First-principles data

Q: What does GGA-PBE give for orthorhombic SnSi2O6 (space group C222, No. 21) (P = 2.5 GPa)?
A: The theoretical minimum direct band gap is 3.279 eV.